Calculated properties

Formula & Symmetry & System & Method & Remark & Result \\
\hline
carbon on the oxygen site near the interface of a-Al$_{2}$O$_{3}$ on a-InGa$_{3}$Zn$_{2}$O$_{8}$ & - & in the amorphous InGa$_{3}$Zn$_{2}$O$_{8}$, 1.0 Å away from interface 1 & HISS & one site in one model; a metastable level in HSE06; the glass itself may hold the carrier; a nearby site is lower; a lower state of another sort isn't counted; includes a wider rearrangement of the stack; an unsure charge correction; the same calculation in HSE06 missed its lab check & E(+4/+3) − E$_{V}$, with E$_{V}$ of amorphous InGa$_{3}$Zn$_{2}$O$_{8}$ 3.22 eV \\
a (101) superlattice of rutile TiO2 and GeO2 & - & 2 and 2 cation planes in turn, stress-free, space group P21/c & HSE06 on r²SCAN+rVV10 geometries & not checked against measurements & theoretical bandgap 3.79 eV \\
W(110) whose terrace holds 3.5 Br atoms per nm² & - & etch step *WBr4 + *Br → WBr5(g) (the W is an adatom, and takes Br from the terrace), 1.13 nm² surface cell & rev-vdW-DF2//r²SCAN+rVV10 & not checked against measurements; a structure isn't fully relaxed; other bonds change too; the open-shell product is less sure & E$_{des}$ of the product from its lowest-energy adsorbed state found 6.01 eV \\
CCHN adsorbed on CoSi$_{2}$(110) exposing both Co and Si atoms & - & - & rev-vdW-DF2 & this method missed its lab check & formation energy (gas-phase references: CH$_{4}$, NH$_{3}$, H$_{2}$) 2.95 eV \\
the reaction Si3H8* → SiH3SiH2* + SiH3* on Si-terminated TaSi2(10-12) precovered with 6.5 I per nm² & - & 1.53 nm² cell & RPBE//rev-vdW-DF2 & not checked against measurements; the surface itself rearranges; an adsorbed state may be short-lived; it may split as it lands; the layer rearranges into a higher form than its reference, and a lower one may exist; the search may have missed a lower arrangement of the layer & ΔE$_{rxn}$ (species adsorbed separately) 2.75 eV \\
ZnEt2 adsorbed on bare monoclinic ZrO2(001) & - & coverage 0.93 per nm², intact & HSE06-D3//r²SCAN+rVV10 & not checked against measurements; the surface is metastable, as it has a lower form & E$_{ads}$ (negative for stable adsorption) -1.92 eV \\
hydroxyl-covered monoclinic HfO$_{2}$(001) with a bridging OH density of 7.6 × 10¹⁴ cm⁻² & - & C atom (in C5HF6O2; bonded to O and 2 C; one of 2 alike) of reacted hexafluoroacetylacetone (enol) (split into C5HF6O2 (on Hf) and H (on O)), surface coverage 0.95 nm⁻² & r²SCAN on r²SCAN+rVV10 geometries & other products may be lower; less sure, as electrons probably drifted into a level that the hole pulls down & final-state Bader charge of C, including the core-hole charge -0.23 e; Bader electrons gained by the adsorbate upon core-hole creation (overestimates the charge transfer) 0.16 \\
capacitor at V = 0 (film: wurtzite Al$_{0.67}$Sc$_{0.33}$N (0001), both electrodes: TiN (111) with Ti termination) & - & 8 cation planes thick, ordered alloy with zigzag chains of the rarer cation, rock-salt TiN strained to fit the film, single domain, with In in place of all the outermost cations at its top interface, at the top electrode & RPBE on r²SCAN+rVV10 geometries & the same calculation in r2SCAN+rVV10 missed its lab check; the electrode is strained by up to 5.6%; an interface reacted; includes any change in the interface's bonding & Δφ$_{Bn}$ on switching P from pointing toward the electrode to pointing away from it 0.71 eV \\
hydrogenated amorphous silicon carbonitride (SiCN:H) with 21% H (modelled as Si46N32C26H28) & - & reaction Si-C + H2 → Si-H + H-C of one molecule with one Si-C bond, at one 1.9 Å bond picked as typical, with the attacked Si bonded to 3 N and 1 C, and the leaving C to 1 H and 3 Si at angles of 87°, 123° and 136° to the bond & PBE0-D3(BJ) on r²SCAN+rVV10 geometries & the same calculation in r2SCAN+rVV10 missed its lab check on reaction energies; the glass is a bond-switching model; this glass's gap and easiest reactions may be those of defects & ΔE$_{r}$ with respect to the isolated gas molecule and the empty glass host (exothermic if < 0) 2.00 eV \\
vapor-phase ligand metathesis of PtF$_{6}$ with Ga(CH$_{3}$)$_{3}$ giving Pt(CH$_{3}$)F$_{5}$ and Ga(CH$_{3}$)$_{2}$F & - & - & ωB97X-D3(BJ) & - & distance between the newly bonded Ga and F atoms in the second product 1.78 Å; MBO(Ga–F) for the new bond in the second product 0.93; Hirshfeld charge of the gallium atom in the second product 0.59 e \\
TiN(100) surface with one Ti atom 2.2 Å below it replaced by Ru & - & - & rev-vdW-DF2 & - & Δz of Ru from the topmost clean-surface atoms (positive outward) -2.04 Å; Δr(Ru) relative to the lattice site 0.16 Å; distance between Ru and the closest N atom 2.13 Å; distance between Ru and the closest Ti atom 2.82 Å; AIM atomic charge q_Ru 0.81 e; maximum relaxation distance of any host atom 0.20 Å \\
amorphous gallium-zinc oxide (5:1 Ga:Zn) & - & O atom (neighbours Ga at 1.89 Å (which has 4 O), Ga at 1.91 Å (5 O), Ga at 2.05 Å (5 O); 2.55 Å from the defect) at an O vacancy (charge +2; the missing O was bonded to 3 Ga and 1 Zn; nearest metals Ga at 1.9 Å, Ga at 2.3 Å, Zn at 2.5 Å, Ga at 2.8 Å and Ga at 3.0 Å) & HSE06 on r²SCAN geometries & such values missed their lab check; a learned potential made the glass; includes a lasting rearrangement of the glass & ¹⁷O quadrupole coupling C_Q (eQV_zz/h) 7.12 MHz; quadrupolar asymmetry parameter η$_{Q}$ 0.75 \\
the reaction Al(CH3CH(CH2)CH3)(CH2CHCH2)* → Al(CH2CHCH2)* + CH3CH(CH2)CH3* on Al-terminated NiAl(100) & - & - & RPBE//rev-vdW-DF2 & this method puts whole depositions too far uphill & ΔE$_{rxn}$ (species adsorbed separately) 0.06 eV \\
CuAl2 & I4/mcm & Cl-O pair (Cl off-centre on a vacant Al site and interstitial O), θ phase structure, 96-site supercell, 5.88 Å apart, sharing no host neighbours, Cl beside 3 Al, O beside 4 Al & r²SCAN & not checked against measurements; the lone Cl has another site of nearly the same energy; may include binding to the vacancy beside Cl; may not be converged with the k-mesh & binding energy (positive for attraction) 0.046 eV \\
gaseous SiCl2 & - & name: silicon dichloride & G0W0@ωB97X-D3(BJ)//ωB97X-D3(BJ) & - & IE of occupied level 1, numbered from the top with degenerate levels merged 10.2 eV; IE of occupied level 2, numbered from the top with degenerate levels merged 11.8 eV; IE of occupied level 3, numbered from the top with degenerate levels merged 12.3 eV; IE of occupied level 4, numbered from the top with degenerate levels merged 13.2 eV; IE of occupied level 5, numbered from the top with degenerate levels merged 14.3 eV; IE of occupied level 6, numbered from the top with degenerate levels merged 17.1 eV \\
diamond(110) that is otherwise H-covered & - & reaction PH2* → PH* + H* (decomposition of an adsorbed fragment; the group's H moves to a surface C atom that is bonded to its site) at two bonded surface atoms (C-PH2 and bare C), 1.07 nm² supercell & r²SCAN+rVV10 & - & change in the supercell dipole moment along the outward surface normal from the pre-reaction surface to the TS -0.06 e Å; Δμ (outward, per cell), adsorbed products minus pre-step surface -0.03 e Å \\
α-quartz GeO$_{2}$ & No. 152 & oxygen divacancy (Vac$_{\mathrm{O}}$–Vac$_{\mathrm{O}}$), charge state 0 & r²SCAN & such values missed their lab check & initial-state O 1s core-level shift (CLS, binding-energy scale) from the perfect lattice for one atom in the shell 3.8 Å from the defect center, ranked 3rd of the shell's 3 site classes by decreasing value -0.15 eV; initial-state O 1s core-level shift (ΔBE) from pristine bulk for one atom in the shell 3.8 Å from the defect center, ranked 2nd of the shell's 3 site classes by decreasing value -0.04 eV; initial-state ΔE$_{B}$(O 1s), defective minus perfect crystal, for a single atom 3.8 Å from the defect centre (highest signed value of 3 site types there) 0.06 eV; O 1s binding energy shift relative to defect-free bulk in the initial-state approximation (single atom 4.4 Å from the defect centre) -0.20 eV; O 1s binding energy shift relative to defect-free bulk in the initial-state approximation (single atom 5.1 Å from the defect centre) 0.11 eV \\
β-Ga$_{2}$O$_{3}$ & No. 12 & N-vacancy pair (N$_{\mathrm{O}}$–Vac$_{\mathrm{Ga}}$), 4 O around the Ga site (mean 1.84 Å) and 3 Ga around the O site (mean 1.87 Å), M = 1 μ_B for charge -1, 0 μ_B for charge -2, charge -2 in its metastable form & DD-r²SCAN & one charge is never the lowest (negative U); such values missed their lab check & lattice relaxation energy in charge state -1, starting from the relaxed structure of charge state -2 1.92 eV; Huang–Rhys factor for lattice relaxation after the charge-state change -2 → -1, evaluated in charge state -1 68; effective mode energy in charge state -1, one-dimensional -1/-2 configuration coordinate 25 meV; lattice relaxation energy in charge state -2, starting from the relaxed structure of charge state -1 1.66 eV; Huang–Rhys factor for lattice relaxation after the charge-state change -1 → -2, evaluated in charge state -2 50; effective mode energy in charge state -2, one-dimensional -1/-2 configuration coordinate 29 meV \\
amorphous indium-zinc oxide (5:1 In:Zn) & - & O atom (bonded to 3 In and 1 Zn; 3.11 Å from the defect) at an O vacancy holding one H (charge +1; as H on metal; the missing O was bonded to 3 In; nearest metals In at 1.9 Å, In at 2.0 Å, In at 2.1 Å, Zn at 3.5 Å and In at 3.5 Å) & HSE06 on r²SCAN geometries & such values missed their lab check; a learned potential made the glass & ¹⁷O quadrupole coupling C_Q (eQV_zz/h) 1.09 MHz \\
amorphous indium-zinc oxide (1:2 In:Zn) & - & In atom (bonded to 5 O; 2.56 Å from the defect) at an O vacancy holding one H (charge -1; as H on metal; the missing O was bonded to 1 In and 3 Zn; nearest metals Zn at 1.9 Å, Zn at 2.1 Å, In at 2.3 Å, Zn at 2.4 Å and Zn at 2.8 Å) & HSE06 on r²SCAN geometries & such values missed their lab check, which had only other elements; a learned potential made the glass; it may ionize in a larger cell; metals trap two of the electrons, and in HSE06 such forms are almost never as stable as charge +1 & ¹¹⁵In NQCC (C_Q) 81 MHz \\
Si vacancy near the interface of SiO$_{2}$ on the (1$\bar{1}$00) face of 4H-SiC & - & depth 1.0 Å on the 4H-SiC side of interface 1, 3C+1O coordination & HISS & one site in one model; the defect moves or rebonds away from this site; includes a wider rearrangement of the stack; not converged with the cell's size; the same calculation in HSE06 missed its lab check & ε(+3/+2) − E$_{VBM}$, 4H-SiC 0.38 eV \\
α-cristobalite SiO2(101) with 4.9 single silanols per nm² & - & reaction Zn-O-H* + InMe3 → Zn-O-InMe2* + CH4 (next cycle's ligand exchange; following O-H* + ZnMe2 → O-ZnMe* + CH4 and then O-ZnMe* + H2O → O-Zn(OH)* + CH4; the grafted Zn is bonded to one O and one OH of the surface), 1.63 nm² cell & r²SCAN+rVV10 & other bonds change too & E$_{HOMO}$ − E$_{vac}$ of the slab after the reaction step with any gaseous product removed -6.94 eV; E$_{LUMO}$ − E$_{vac}$ of the slab after reaction, with any gaseous byproduct removed -1.78 eV; Δμ$_{⊥}$ per cell after the step vs. the surface before it (positive outward, any gas product removed) 0.33 e Å \\
gaseous Si(iBu)F2 & - & name: difluoro(isobutyl)silicon & binary-encounter-Bethe (BEB) theory on G0W0 levels//ωB97X-D3(BJ) & not checked against measurements & total electron-impact ionization cross section Q$_{ion}$(70 eV) 16.0 Å²; total electron-impact ionization cross section Q$_{ion}$(100 eV) 15.9 Å²; total electron-impact ionization cross section Q$_{ion}$(200 eV) 13.1 Å²; total electron-impact ionization cross section Q$_{ion}$(500 eV) 7.87 Å²; total electron-impact ionization cross section Q$_{ion}$(1000 eV) 4.82 Å² \\
CaMgSi$_{2}$O$_{6}$ in the amorphous state & - & reaction Ca-O + H2 → Ca-H + H-O of one molecule with one Ca-O bond, at one 2.36 Å bond picked as typical, with the attacked Ca bonded to 6 O, and the leaving O to 1 Si, 1 Mg and 1 Ca at angles of 104° and 129° to the bond, before the molecule comes & r²SCAN+rVV10 & a learned potential made the glass & Bader charge on the attacked Ca atom 1.66 e; Bader effective charge of the departing O atom -1.61 e \\